{"formula": "LaSi2/InAlP2(001)", "xc": "r²SCAN with HSE06 band edges", "remark": "this method failed a lab check: a barrier's change between two contacts on one III–V crystal; this method failed a lab check: a barrier's change between two nitrides or other such compounds on Si or Ge", "n-type barrier height [eV]": 1.04, "p-type barrier height [eV]": 1.19}
{"formula": "Fm-3m Ir(100) on Pa-3 RuSe2(100)", "xc": "r²SCAN+rVV10 with HSE06 band edges", "remark": "this method failed a lab check: a barrier's change between two metals on one substrate", "n-type barrier height [eV]": -0.0792, "p-type barrier height [eV]": 1.31}
{"formula": "V3Sb(100)/TbN(100)", "xc": "r²SCAN+rVV10 with HSE06 band edges", "remark": "this method failed a lab check: a barrier's change between two metals on one substrate; 4f levels left out", "n-type barrier height [eV]": -0.315, "p-type barrier height [eV]": 1.04}
{"formula": "Ag(111)/La3TaO7(110)", "xc": "r²SCAN+rVV10 with HSE06 band edges", "remark": "this method failed a lab check: a barrier's change between two metals on one substrate", "n-type barrier height [eV]": 2.56, "p-type barrier height [eV]": 2.37}
{"formula": "Pm-3m NdHg(100) on Fm-3m KF(100)", "xc": "r²SCAN+rVV10 with HSE06 band edges", "remark": "this method failed a lab check: a barrier's change between two metals on one substrate; 4f levels left out", "n-type barrier height [eV]": 0.447, "p-type barrier height [eV]": 7.95}
{"formula": "ZrRu(100)/Bi2TeO6(010)", "xc": "r²SCAN+rVV10 with HSE06 band edges", "remark": "this method failed a lab check: a barrier's change between two metals on one substrate", "n-type barrier height [eV]": 0.625, "p-type barrier height [eV]": 2.34}
{"formula": "TiTc(110)/CaS(100)", "xc": "r²SCAN+rVV10 with HSE06 band edges", "remark": "this method failed a lab check: a barrier's change between two metals on one substrate", "n-type barrier height [eV]": 0.347, "p-type barrier height [eV]": 3.05}
{"formula": "Fm-3m Al(100) on R-3m B(11-20)", "xc": "r²SCAN+rVV10 with HSE06 band edges", "remark": "this method failed a lab check: a barrier's change between two metals on one substrate", "n-type barrier height [eV]": 1.49, "p-type barrier height [eV]": 0.564}
{"formula": "RuAl(110)/rhombohedral perovskite-structured LaAlO3(10−14) interface", "xc": "r²SCAN+rVV10 with HSE06 band edges", "n-type barrier height [eV]": 1.66}
{"formula": "Al(100)/RbF(100), fit 2", "xc": "r²SCAN+rVV10 with HSE06 band edges", "remark": "this method failed a lab check: a barrier's change between two metals on one substrate", "n-type barrier height [eV]": 2.71, "p-type barrier height [eV]": 5.03}
{"formula": "Ta5Ge3(110)/c-BN(110)", "xc": "r²SCAN+rVV10 with HSE06 band edges", "remark": "this method failed a lab check: a barrier's change between two metals on one substrate", "n-type barrier height [eV]": 2.89, "p-type barrier height [eV]": 2.90}
{"formula": "CuAl(001)/CaZrO3(010)", "xc": "r²SCAN+rVV10 with HSE06 band edges", "remark": "this method failed a lab check: a barrier's change between two metals on one substrate", "n-type barrier height [eV]": 1.31, "p-type barrier height [eV]": 4.32}
{"formula": "amorphous Al0.9Sc0.1O1.5 in contact with 4H-SiC", "xc": "r²SCAN with hybrid band edges", "remark": "a learned potential made the glass; this method failed a lab check: barrier for electrons", "CBO (barrier for electrons) [eV]": 1.11}
{"formula": "Ir/CdTe(110)", "xc": "r²SCAN with HSE06 band edges", "remark": "this method failed a lab check: a barrier's change between two contacts on one III–V crystal; this method failed a lab check: a barrier's change between two nitrides or other such compounds on Si or Ge", "n-type barrier height [eV]": 0.0163, "p-type barrier height [eV]": 1.23}
{"formula": "ML PtS2 on a HfN(100) electrode", "xc": "r²SCAN+rVV10 with HSE06 band edges", "remark": "the sheet didn't stay whole; this method failed a lab check: a barrier's change between two contacts, against spectra", "n-type barrier height [eV]": 1.05, "p-type barrier height [eV]": 1.60}
{"formula": "Nb3Ge(100)/Ba3GeO(010)", "xc": "r²SCAN+rVV10 with HSE06 band edges", "remark": "this method failed a lab check: a barrier's change between two metals on one substrate", "n-type barrier height [eV]": 0.581, "p-type barrier height [eV]": -0.00107}
{"formula": "Pm-3m Sr3SnO(100) on P-1 HfZrO4(001) [baddeleyite (001)]", "xc": "r²SCAN+rVV10 with HSE06 band edges", "remark": "this method failed a lab check: a barrier's change between two metals on one substrate", "n-type barrier height [eV]": 0.893, "p-type barrier height [eV]": 4.48}
{"formula": "Sn(101)/RbLuO2(10-14), fit 3", "xc": "r²SCAN+rVV10 with HSE06 band edges", "remark": "this method failed a lab check: a barrier's change between two metals on one substrate", "n-type barrier height [eV]": 1.98, "p-type barrier height [eV]": 3.19}
{"formula": "Pt(111)/trigonal GeO2(10-11)", "xc": "r²SCAN+rVV10 with HSE06 band edges", "remark": "this method failed a lab check: a barrier's change between two metals on one substrate", "n-type barrier height [eV]": 2.01, "p-type barrier height [eV]": 3.42}
{"formula": "Zn on InP(110)", "xc": "r²SCAN with HSE06 band edges", "remark": "this method failed a lab check: a barrier's change between two contacts on one III–V crystal; this method failed a lab check: a barrier's change between two nitrides or other such compounds on Si or Ge", "n-type barrier height [eV]": 0.331, "p-type barrier height [eV]": 1.01}
{"formula": "Lu3Si5/BAs(001)", "xc": "r²SCAN with HSE06 band edges", "remark": "this method failed a lab check: a barrier's change between two contacts on one III–V crystal; this method failed a lab check: a barrier's change between two nitrides or other such compounds on Si or Ge", "n-type barrier height [eV]": 1.16, "p-type barrier height [eV]": 0.597}
{"formula": "P63/mmc Ti3AlC2(0001) on I4/mmm Sr2TiO4(001)", "xc": "r²SCAN+rVV10 with HSE06 band edges", "remark": "this method failed a lab check: a barrier's change between two metals on one substrate", "n-type barrier height [eV]": -0.350, "p-type barrier height [eV]": 3.88}
{"formula": "TiAl3(001)/Ca4Al6O13(100)", "xc": "r²SCAN+rVV10 with HSE06 band edges", "remark": "this method failed a lab check: a barrier's change between two metals on one substrate", "n-type barrier height [eV]": 2.48, "p-type barrier height [eV]": 3.11}
{"formula": "HfSi(210)/Ca4P2O(001)", "xc": "r²SCAN+rVV10 with HSE06 band edges", "remark": "this method failed a lab check: a barrier's change between two metals on one substrate", "n-type barrier height [eV]": 0.537, "p-type barrier height [eV]": 1.50}
{"formula": "amorphous B0.9Ti0.1O1.55 in contact with GaN", "xc": "r²SCAN with hybrid band edges", "remark": "a learned potential made the glass; this method failed a lab check: barrier for electrons", "CBO (barrier for electrons) [eV]": 2.95}
{"formula": "Ag(111)/RbSmSe2(0001)", "xc": "r²SCAN+rVV10 with HSE06 band edges", "remark": "this method failed a lab check: a barrier's change between two metals on one substrate; 4f levels left out", "n-type barrier height [eV]": 2.47, "p-type barrier height [eV]": 0.0454}
{"formula": "Co2MnSi(110)/ZnCN2(110)", "xc": "r²SCAN+rVV10 with HSE06 band edges", "remark": "this method failed a lab check: a barrier's change between two metals on one substrate", "n-type barrier height [eV]": 2.78, "p-type barrier height [eV]": 2.14}
{"formula": "Au(110)/Nd2O2Te(103)", "xc": "r²SCAN+rVV10 with HSE06 band edges", "remark": "this method failed a lab check: a barrier's change between two metals on one substrate; 4f levels left out", "n-type barrier height [eV]": 0.970, "p-type barrier height [eV]": 1.20}
{"formula": "Pt/Ge(001)", "xc": "r²SCAN with HSE06 band edges", "n-type barrier height [eV]": 0.597, "p-type barrier height [eV]": 0.0561, "experiment": "Pt on Ge: Schottky barrier for electrons = 0.58 eV (n-type, I-V)"}
{"formula": "ML WS2 on a Cu(100) electrode", "xc": "r²SCAN+rVV10 with HSE06 band edges", "remark": "this method failed a lab check: a barrier's change between two contacts, against spectra", "n-type barrier height [eV]": 0.623, "p-type barrier height [eV]": 1.44}
{"formula": "P63/mmc Hf2S(0001) on R-3 ZnPdF6(0001)", "xc": "r²SCAN+rVV10 with HSE06 band edges", "remark": "this method failed a lab check: a barrier's change between two metals on one substrate", "n-type barrier height [eV]": 0.416, "p-type barrier height [eV]": 3.49}
{"formula": "MoSi2(001)/MnF2(100)", "xc": "r²SCAN+rVV10 with HSE06 band edges", "remark": "this method failed a lab check: a barrier's change between two metals on one substrate", "n-type barrier height [eV]": 2.38, "p-type barrier height [eV]": 2.44}